Computed values

Task: estimate the r2SCAN+rVV10 result for wurtzite ZnO doped with Sc (4.17% of cation sites), charge-compensated by cation vacancies (2.08% of cation sites) (fully relaxed, single Zn$_{45}$Sc$_2$O$_{48}$ SQS).
Answer: effective coordination number of Zn 4.0, mean bond length of Zn 1.967 Å, effective coordination number of Sc 3.9, mean bond length of Sc 1.996 Å, effective coordination number of O 3.9 and mean bond length of O 1.968 Å

Task: estimate the r2SCAN+rVV10 result for ZnO:Ca (50 cat%), layered hexagonal structure with the layers fixed flat (fully relaxed, single Zn$_{24}$Ca$_{24}$O$_{48}$ SQS).
Answer: effective coordination number of Zn 4.0, mean bond length of Zn 2.035 Å, effective coordination number of Ca 4.8, mean bond length of Ca 2.265 Å, effective coordination number of O 4.1 and mean bond length of O 2.134 Å

Q: What does r2SCAN+rVV10 give for wurtzite Zn$_{0.67}$Mg$_{0.33}$O doped with Ga (12.5% of cation sites), charge-compensated by cation vacancies (6.25% of cation sites) (fully relaxed, single Zn$_{23}$Mg$_{16}$Ga$_6$O$_{48}$ SQS)?
A: The effective coordination number of Zn is 3.9, the mean bond length of Zn is 1.967 Å, the effective coordination number of Mg is 4.0, the mean bond length of Mg is 1.960 Å, the effective coordination number of Ga is 4.0 and the mean bond length of Ga is 1.860 Å.

Q: What does r2SCAN+rVV10 give for strontium-doped ZnO, rocksalt phase, doping level 4.17% of cation sites (fully relaxed, single Zn$_{46}$Sr$_2$O$_{48}$ SQS)?
A: The effective coordination number of Zn is 5.9, the mean bond length of Zn is 2.133 Å, the effective coordination number of Sr is 6.0, the mean bond length of Sr is 2.349 Å, the effective coordination number of O is 5.8 and the mean bond length of O is 2.138 Å.

Task: estimate the r2SCAN+rVV10 result for beryllium-doped ZnO, rocksalt phase, doping level 8.33% of cation sites (fully relaxed, single Zn$_{44}$Be$_4$O$_{48}$ SQS).
Answer: effective coordination number of Zn 5.8, mean bond length of Zn 2.117 Å, effective coordination number of Be 3.0, mean bond length of Be 1.598 Å, effective coordination number of O 4.6 and mean bond length of O 1.990 Å

Q: What does r2SCAN+rVV10 give for wurtzite ZnO alloyed with Be at 8.33% of the cation sites ((0001) film, biaxial strain ε = +2%, one quasi-random cation arrangement in a Zn$_{44}$Be$_4$O$_{48}$ cell)?
A: The effective coordination number of Zn is 4.0, the mean bond length of Zn is 1.979 Å, the effective coordination number of Be is 4.0, the mean bond length of Be is 1.703 Å, the effective coordination number of O is 3.8 and the mean bond length of O is 1.936 Å.

Task: estimate the r2SCAN+rVV10 result for wurtzite ZnO with Be on 16.7% of the cation sites (stress-free, one quasi-random Zn40Be8O48 cell).
Answer: effective coordination number of Zn 4.0, mean bond length of Zn 1.962 Å, effective coordination number of Be 3.9, mean bond length of Be 1.685 Å, effective coordination number of O 3.6 and mean bond length of O 1.879 Å

Task: estimate the r2SCAN+rVV10 result for wurtzite ZnO with Mg on 50% of the cation sites ((0001) film at 0% biaxial strain, one quasi-random Zn24Mg24O48 cell).
Answer: effective coordination number of Zn 4.0, mean bond length of Zn 1.974 Å, effective coordination number of Mg 4.0, mean bond length of Mg 1.963 Å, effective coordination number of O 4.0 and mean bond length of O 1.968 Å